Simulation summary

The etch step (*N)2Si(OH)2 + H2O(g) + H2O(g) → (*N)Si(OH)3 + *NH + H2O(g) (H2O breaking the Si-N back bond, with a second H2O as the proton's relay; once the site has reacted with 1 H2O) on a-Si3N4 surface model with 4.3 NH2 sites and 4.3 NH sites per nm² (Si site with initial bond lengths Si-O 1.65, 1.66 Å and Si-N 1.74, 1.74 Å, breaking the 1.74 Å bond, 1.16 nm² cell) was studied in rev-vdW-DF2//r²SCAN+rVV10 (remark: not checked against measurements; one patch of a glass that a learned potential made; one site of one small amorphous model; the surface is metastable, as it has a lower form), where its coadsorption energy E_coads of both reactant molecules (negative = bound) equals -1.11 eV and its rxn energy (sep. reactants → sep. products, best site found) equals -1.32 eV.
Within RPBE//r²SCAN+rVV10, the etch step (*O)2SiF(OH) + HF(g) + NH3(g) → (*O)SiF2(OH) + *OH + NH3(g) (HF breaking the Si-O back bond, with NH3 as the proton's relay) on α-quartz SiO2(0001) with 9.7 Q2 silanols (OH groups) per nm² (periodic surface cell, 1.44 nm² in area) (remark: not checked against measurements; a proton is already shared or passed in the adsorbed state) is found to have a coadsorption energy of the two molecules before reaction (negative = bound) of -0.72 eV.